When BH₃ on the Si(100)-(2×1):H surface, one H on every dimer atom (molecular adsorption, coverage 0.85 nm⁻²) is calculated with RPBE-D3//r2SCAN+rVV10 (remark: not checked against measurements), the adsorption energy using one-half the total energy of free B₂H₆ as the zero is 0.23 eV.
We ran scalar-relativistic PBE0 on the As–Bi pair (neutral atoms, isolated) (lowest-lying state found, measured from the free-atom dissociation limit) (remark: not checked against measurements) and found that its E_int at R = 0.35 Å is 9420.2 eV, its E_int at R = 0.4 Å is 6514.7 eV, its E_int at R = 0.45 Å is 4604.2 eV, its E_int at R = 0.5 Å is 3284.4 eV, its E_int at R = 0.6 Å is 1762.6 eV and its E_int at R = 0.7 Å is 1022.6 eV.
When Sb on Ga's site in zinc-blende GaP [F-43m] (charge +2, no free-carrier scattering, 1e20 defects/cm³) is calculated with HSE06 (partly with r2SCAN force constants) + T-matrix and Boltzmann transport (remark: the same calculation in r2SCAN missed its lab check on dopants that give free carriers; the defect's scattering is probably a little low), the LTC at 300 K with a 20 nm boundary MFP is 6.89 W m⁻¹ K⁻¹, the LTC at 300 K with a 100 nm boundary MFP is 16.4 W m⁻¹ K⁻¹ and the LTC at 300 K with a 1000 nm boundary MFP is 36.7 W m⁻¹ K⁻¹.
We ran HSE06 on r2SCAN geometries on an O atom (bonded to 3 In and 1 Ga; 2.81 Å from the defect) at an O vacancy holding one H (charge -1; as H on metal; the missing O was bonded to 3 In and 1 Ga; nearest metals In at 2.0 Å, Ga at 2.1 Å, In at 2.5 Å, In at 3.3 Å and In at 3.6 Å) in amorphous indium-gallium oxide (3:1 In:Ga) (remark: such values missed their lab check; a learned potential made the glass; it may ionize in a larger cell; metals trap two of the electrons, and in HSE06 such forms are almost never as stable as charge +1; includes a lasting rearrangement of the glass) and found that its ¹⁷O quadrupole coupling C_Q (eQV_zz/h) is 2.74 MHz.
We ran ωB97M-V with measured sublimation enthalpies on the reaction MoCl4(g) + 2 chd(g) → Mo(s) + 2 C6H6(g) + 4 HCl(g) (chd: 1,3-cyclohexadiene) (remark: this method missed its lab check) and found that its heat of reaction at 298 K (ΔH) is -1.06 eV.
When CN on the Ru/Si-terminated CsCl-type RuSi(110) surface is calculated with rev-vdW-DF2, the shortest C–Ru bond length between adsorbate and surface is 2.02 angstrom, the shortest N–Ru bond length between adsorbate and surface is 2.49 angstrom and the d_C–N of the adsorbed species is 1.19 angstrom.
When Ge on Si's site next to interstitial H in beta-Si3N4 [P63/m] (charge -1) is calculated with r²SCAN, the Bader effective charge of an individual N atom at a distance of 1.7 Å from the defect center is -2.16 e, the average Bader charge of 2 N atoms 1.8 Å from the defect center is -2.15 e, the Bader effective charge of an individual N atom at a distance of 2.2 Å from the defect center is -2.04 e, the average Bader charge of 2 Si atoms 2.8 Å from the defect center is 3.10 e, the average Bader charge of 4 Si atoms 3.0 Å from the defect center is 3.10 e and the Bader effective charge of an individual Si atom at a distance of 3.2 Å from the defect center is 3.12 e.
We ran transition-state theory on ωB97M-V//r2SCAN+rVV10 on the reaction MoO2Cl* + H2 → MoHO2* + HCl on amorphous HfO₂ with an OH density of 6.7 per nm², holding the product of O-H* + MoO₂Cl₂ → O-MoO₂Cl* + HCl (A = 1.19 nm², P = 10 Pa) (remark: not checked against measurements; no saddle was found; one patch of a glass that a learned potential made) and found that its log10 γ (γ = reaction probability per collision) at 250 °C is -14.9.
We ran r2SCAN ΔSCF on r2SCAN+rVV10 geometries on a surface Al atom (bonded to 6 O; 3.6 Å below the surface's top heavy atom; one of 14 alike) of chlorinated α-Al2O3(0001), with 5.1 terminal Cl and 5.1 bridging OH per nm² (remark: its lab check passed, but had no case like this; its calibration, in a metal, may not carry over) and found that its Al 2p3/2 BE (vs. E_vac, one-point calibration to experiment) is 81.09 eV.
We ran rev-vdW-DF2 on a (101) slab of tetragonal WSi₂ (tungsten disilicide) [I4/mmm, tetragonal] (outer planes as cut: Si/W/Si/Si at depths of 0.0/1.0/2.0/3.0 Å, axes: 3.2 × 3.2 × 7.9 Å) (remark: not checked against measurements) and found that its workfunction is 5.2 eV. Measurements on WSi2 (I4/mmm) find a work function of 4.7 eV (300 K).
We ran HSE06-D3//r2SCAN+rVV10 on ZrCl₄ adsorbate on a clean TiO₂(101) substrate (anatase phase) (molecular adsorption, coverage 0.86 nm⁻²) (remark: not checked against measurements) and found that its binding energy to the surface (negative if bound) is -2.95 eV.
We ran ωB97M-V/SMD//B3LYP-D4 on the transformation of HF plus Si(OH)₃(CH₂SiH₃) into SiH₃(CH₃) plus SiF(OH)₃ under aqueous conditions (pure water as a continuum only, non-dissociated solutes at 1 mol/L) (remark: checked against only a few measurements; the continuum hydrates HF too weakly) and found that its ΔG at 25 °C is -129.9 kJ/mol and its electronic reaction energy ΔE is -122.9 kJ/mol.